Computed values

a tetragonal Nb5S2(001) slab (I4/mmm, #139) was studied in r2SCAN+D4, where its work function equals 4.17 eV.
Within r2SCAN, the (010) surface of ThIr (Cmcm) is found to have a surface energy of 1.11 J/m2.
Within r2SCAN, cubic Sr3B2N4 (Pm-3m, #221) is found to have a bulk modulus of 77 GPa.
Within r2SCAN+rVV10, CsB2C4N (Amm2) is found to have an energy of formation of -0.50 eV/atom.
a cubic Pt2HfSc(111) slab (Fm-3m, #225) was studied in r2SCAN, where its surface energy equals 1.44 J/m2.
Within HSE06, tetragonal Ni3Mg4O8 (I4/mmm, #139) is found to have a volume of 9.5 Å³/atom.
InGaO3 (Pna21) was studied in r2SCAN, where its density equals 6.48 g/cm³, its energy above competing phases equals 38 meV/atom and its cohesive energy equals 4.69 eV/atom.
The (001) surface of CsMgBi (P4/nmm) was studied in r2SCAN+rVV10, where its surface energy equals 0.16 J/m2.
RbNi9CuZn8Te2 (I-4m2) was studied in r2SCAN, where its density equals 7.79 g/cm³, its energy above competing phases equals 69 meV/atom, its cohesive energy equals 3.26 eV/atom and its states at Fermi level equals 0.38 per eV per atom.
orthorhombic BeSiAs2 (Pca21, #29) was studied in HSE06, where its calculated band gap equals 1.67 eV.
Within r2SCAN, trigonal Sn5Mg2Te8 (P-3m1, #164) is found to have a density of 5.51 g/cm³, an energy above competing phases of 63 meV/atom, a cohesive energy of 2.93 eV/atom and a states at Fermi level of 0.41 per eV per atom.
The (100) surface of ZnSiP2 (Pna21) was studied in r2SCAN, where its surface energy equals 1.04 J/m2.
Within PBEsol, rhombohedral Zr21Y16N40 (R-3m, #166) is found to have a shear modulus of 127 GPa and a Young's modulus of 317 GPa.
monoclinic AlGaSc2O6 (P21/c, #14) was studied in r2SCAN, of the electrons alone, at long wavelengths, where its birefringence equals 0.055 and its refractive index equals 2.071.
Within r2SCAN+rVV10, 2H-NbSe2 (P63/mmc) is found to have an energy of formation of -1.01 eV/atom.
a trigonal Hf9C6As4(0001) slab (P-3m1, #164) was studied in r2SCAN, where its surface energy equals 0.27 J/m2.
Within r2SCAN, tetragonal InPt12Hf3 (P4/mmm, #123) is found to have an energy of formation of -1.01 eV/atom.
cubic Co2Bi2O7 (Fd-3m, #227) was studied in r2SCAN, where its density equals 8.71 g/cm³, its energy above competing phases equals 81 meV/atom and its cohesive energy equals 4.21 eV/atom.
rhombohedral Sn15In16PtO56 (R-3m, #166) was studied in r2SCAN, where its energy of formation equals -1.73 eV/atom.
Within r2SCAN, tetragonal VTaO4 (I41md, #109) is found to have a shear modulus of 108 GPa and a Young's modulus of 280 GPa.
orthorhombic LaInO3 (Pnma) was studied in r2SCAN, where its density equals 7.12 g/cm³, its energy above competing phases equals -31 meV/atom and its cohesive energy equals 5.77 eV/atom.
rhombohedral RhAlF6 (R-3, #148) was studied in r2SCAN, where its density equals 4.56 g/cm³, its energy above competing phases equals 40 meV/atom and its cohesive energy equals 4.59 eV/atom.
an alpha-lithium metaborate(10-2) slab was studied in r2SCAN, where its surface energy equals 0.39 J/m2.
Within r2SCAN, rhombohedral InCaGe2Te4 (R-3m, #166) is found to have a shear modulus of 22 GPa and a Young's modulus of 56 GPa.
Within r2SCAN, PrMnB4 (I4/mmm) (remark: 4f moments left out) is found to have a net moment of 0.00 μB/atom.
Within r2SCAN, HfGeO4 (I41/amd) is found to have a binding energy of a hydrogen-like donor of 50.7 meV, an orbital radius of a hydrogen-like donor of 10.6 Å and a static permittivity that screens a point charge of 13.3.
Within r2SCAN, PtGa (P63/mmc) is found to have a bulk modulus of 166 GPa.
orthorhombic chromium(III) molybdate was studied in r2SCAN, where its energy of formation equals -2.20 eV/atom.
Within r2SCAN, triclinic Al4Si3O12 (P-1, #2) is found to have a bulk modulus of 189 GPa.
Within r2SCAN, a rhombohedral Re4Ta3Ti(01-15) slab (R-3m, #166) is found to have a work function of 4.39 eV.
rhombohedral KSiB3 (R-3m, #166) was studied in r2SCAN+rVV10, where its energy of formation equals -0.12 eV/atom.
Within r2SCAN+rVV10, monoclinic Zn2Cd2Te3Se (C2, #5) is found to have an energy of formation of -0.58 eV/atom.